With hybrid DFT (HSE06), we obtain for scheelite-type HfSiO4 ((110) in-plane biaxial strain of +2.4%, no out-of-plane cell relaxation) a calculated Eg of 6.50 eV. Measurements on unstrained HfSiO4 (amorphous) find a band gap of 6.0 eV. Calculations on Cs2RbAsF6 (Fm-3m, cubic) with DFT (r2SCAN) yield a mean atomic volume of 21.0 A^3/atom. With DFT (r2SCAN), we obtain for TaNiAl (P-6m2, hexagonal) (fixed TaNiGa cell) a mean distance to the closest neighbouring atom of 2.516 Å and a mean Al-site bond distance (CN = 3) of 2.383 Å. With DFT (LDA), we obtain for ZrPd2Ag (I4/mmm, tetragonal) a mean atomic volume of 15.9 A^3/atom. Calculations on TiNbSiGe (Pmm2, orthorhombic) with PET-MAD-S 1.6 (machine-learned potential) (remark: doubtful: it relaxed to a cell whose proportions differ from the given one's by over 8%; without LO-TO splitting) yield a highest-frequency Γ mode without LO–TO splitting of 389 1/cm. With SevenNet-l3i5 (machine-learned potential), we obtain for Pd2InAl (P4/mmm, tetragonal) (remark: without LO-TO splitting) a highest-frequency Γ mode without LO–TO splitting of 279 1/cm. Calculations on K5AgO2Po (P4/mmm, tetragonal) with r²SCAN+D3(BJ)-ATM yield a calculated min. direct gap of 1.806 eV. With BEEF-vdW, we obtain for WTaSi2 (P-6m2) an E_f of -0.15 eV/atom.